Calculated properties

B<sub>2</sub>PN, 2D form, +3% biaxial strain in its plane by WC → electron affinity 3.4 eV
Sn<sub>2</sub>GeMgO<sub>4</sub>, 2D form, +0.8% uniaxial strain along a shortest lattice vector by HSE06@PBE (remark: doubtful) → electron affinity 2.0 eV